## germanium, (B_Ge + Sn_Ge) complex, at the measured lattice, charge -1, atom: Ge with 3 Ge at 2.44 to 2.45 Å and 1 Sn at 2.61 Å, 2.6 Å from the defect
r2SCAN ΔSCF results
remark: such values missed their lab check; one k-point can split like atoms by about 0.3 eV
core-level Ge 2p binding-energy shift (relative to the perfect crystal): -0.35 eV
initial-state part of the Ge 2p shift (relative to the perfect crystal): -0.32 eV
final-state (screening) part of the Ge 2p shift (relative to the perfect crystal): -0.03 eV